{"compound": "4H-SiC", "space_group": "P63mc", "system": "interstitial Si, 4H polytype, charge +1, spin 1/2, about C1 symmetry, nucleus: C with 5 Si at 1.86 to 2.04 Å, 2.0 Å from the atom with the most spin", "method": "hybrid DFT (HSE06)", "remark": "this charge is never the stable one; probably depends on the cell's size; sensitive to the k-mesh; rough, as it's sensitive to the k-mesh", "A_iso(¹³C) [MHz]": 69.4, "dipolar ¹³C hyperfine coupling constant T (A∥ = a_iso + 2T) [MHz]": -1.07}
{"compound": "bilayer of α-In2Se3-type Al2Te3 (fourfold side up) on α-In2Se3-type Al2Te3 (fourfold side down) in AbBcA CaBbC stacking", "system": "sites lettered from the bottom, anions in capitals", "method": "HSE06 on r2SCAN+rVV10 geometries", "remark": "not checked against measurements", "top of the valence band at 0.30 of the distance from Γ to M referred to the vacuum level above [eV]": -4.559, "share of the VBM partial charge density in layer 1 from the bottom [%]": 50, "share of the VBM partial charge density in layer 2 from the bottom [%]": 50, "E_CBM(M) − E_vac (top side) [eV]": -3.265, "CBM weight on layer 1 from the bottom [%]": 50, "CBM weight on layer 2 from the bottom [%]": 50}
{"compound": "Br-adsorbed GaAs(110) (θ = 1.5 Br/nm², initially adsorbate-free surface)", "system": "reaction 1/2 Br2(g) → Br(surface), 1.35 nm² cell", "method": "r2SCAN+rVV10", "remark": "this method missed its lab check on metals", "mean reaction energy between zero coverage and this coverage [eV]": -1.47}
{"compound": "conversion of Mo(NH2)Cl5* and H* to Mo(NH2)Cl4* and HCl* on the mixed Mo–N termination of β-Mo2N(001)", "method": "r2SCAN+rVV10//rev-vdW-DF2", "remark": "this method puts whole depositions too far uphill; may include the slab's own magnetism", "energy change of the surface reaction, each species adsorbed on its own [eV]": -0.99}
{"compound": "gas-phase reaction Ru(Me-amd)2(CO)2 → Ru(Me-amd)2(CO) + CO", "system": "Me-amd: N,N'-dimethylacetamidinato", "method": "a collision-limit estimate on r2SCAN-D4//PBE0-D3(BJ)", "remark": "not checked against measurements", "log₁₀ of the upper-bound high-pressure-limit rate coefficient in s⁻¹ at 300 °C": -0.2, "log₁₀ of the upper-bound high-pressure-limit rate coefficient in s⁻¹ at 400 °C": 2.6}
{"compound": "amorphous 2:2:1 indium-gallium-zinc oxide", "system": "O atom (neighbours Ga at 1.79 Å (which has 4 O), In at 2.16 Å (5 O), In at 2.21 Å (5 O)), defect-free, quenched sample 5, 1 eV broadening, energy scale calibrated to ZnO's measured peak", "method": "LAK with a full core hole on r2SCAN geometries", "remark": "such values missed their lab check; a learned potential made the glass", "photon energy at which the O K-edge absorption cross section first reaches 0.25 Mb [eV]": 531.64, "O K-edge XAS centroid (528–548 eV) [eV]": 538.35, "E_peak (O K-edge XAS, peak 1 of 3) [eV]": 533.2, "energy of the 2nd of 3 peaks in the O K-edge XANES [eV]": 535.8, "O K-edge XAS peak energy E_peak (3rd of 3) [eV]": 539.1}
{"compound": "OH-terminated α-cristobalite SiO2(101) with 4.9 single Si-OH groups per nm²", "system": "band of the bend of CH bonded to two C and Hf (the 2nd highest in wavenumber of 5 such; 2 modes per cell) at the reacting site after the step O-Hf(C5H5)2Cl* + H2O → O-Hf(C5H5)2(OH)* + HCl (earlier: HfCp2Cl2 binds at O-H and loses Cl as HCl), 1.6 nm² cell", "method": "r2SCAN+rVV10", "remark": "such values missed their lab check in r2SCAN+rVV10; the product may have lower forms", "intensity-weighted average harmonic wavenumber [1/cm]": 1290, "harmonic wavenumber with deuterium substituted for hydrogen [1/cm]": 1011}
{"compound": "bare monoclinic ZrO2(-111)", "system": "intact adsorbed N2H4, coverage 0.75 per nm²", "method": "r2SCAN on r2SCAN+rVV10 geometries", "ΔE_vac (adsorbate-covered minus adsorbate-free surface) [eV]": -0.90}
{"compound": "Si-Si bond cleavage in Si(SiH3)F2-SiH3 (a cluster model of silicon) by OH⁻ in aqueous solution", "system": "6 further explicit waters, etchant at 1 mol/L, associative path", "method": "ωB97M-V/SMD//B3LYP-D4", "remark": "this method missed its lab check; in ωB97M-V/SMD it lies below a neighboring minimum, so is no barrier from that side", "activation free energy ΔG‡ from the isolated reactants to TS1 at 25 °C (H transfer with formation of the Si-O bond) [kJ mol⁻¹]": 15.6}
{"compound": "amorphous 3:1:1 indium-gallium-zinc oxide", "system": "In atom (bonded to 5 O; 2.63 Å from the defect) at an O vacancy (charge +2; the missing O was bonded to 3 In and 1 Zn; nearest metals Zn at 2.1 Å, In at 2.3 Å, In at 2.4 Å, In at 2.6 Å and Ga at 3.8 Å)", "method": "HSE06 on r2SCAN geometries", "remark": "such values missed their lab check, which had only other elements; a learned potential made the glass", "¹¹⁵In C_Q [MHz]": -289}
{"compound": "wurtzite GaN with Be on 8.33% of the cation sites and Sn on 8.33% of the cation sites", "system": "stress-free, one quasi-random Ga40Be4Sn4N48 cell, uniform polarization reversal through the layered hexagonal structure", "method": "DFT (PBEsol)", "remark": "the same calculation in r2SCAN+rVV10 missed its lab check; real films switch at far lower fields", "E_c,int from the path's maximum slope, forward direction [MV/cm]": 32.3, "intrinsic E_c from the steepest slope of the path (backward) [MV/cm]": 32.2}
{"compound": "ordered In0.75Al0.25As", "space_group": "P-43m, No. 215", "system": "Re_Al defect, an ordered alloy", "method": "DD-RSH-CAM", "remark": "spin-orbit coupling matters here, and is left out; less sure for a partly filled d or f shell", "donor level (+/0) above E_v [eV]": 0.56, "donor level (+/0) below E_c [eV]": 0.60}